Computed values

Crystal; Functional; Remark; Result
the gas-phase abstraction Si(CH3)3(N(CH3)2) + O → Si(CH2)(CH3)2(N(CH3)2) + OH; ωB97X-D3(BJ); -; "O-H distance (new bond in the second product) 0.98 Å; O-H Mayer bond order (new bond in the second product) 0.99; Hirshfeld charge on the O in the second product -0.17 e"
the gas-phase oxidative addition Co(CO)3 + CH3OH → CoH(CH3O)(CO)3; ωB97X-D3(BJ); the path may end in a higher isomer of the product; "O-H distance (broken bond, in the product) 3.30 Å; O-H Mayer bond order (broken bond, in the product) 0.04; Co-O distance (new bond in the product) 1.84 Å; Co-O Mayer bond order (new bond in the product) 0.87; Co-H distance (new bond in the product) 1.50 Å; Co-H Mayer bond order (new bond in the product) 0.77"